Computed values

Q: What does GAM give for A15 IrCr3 (remark: doubtful: the average over energy may be far from the value at the Fermi level itself, and can even change the other way)?
A: The density of states within about 0.2 eV of the Fermi energy is 1.573 states/eV per atom.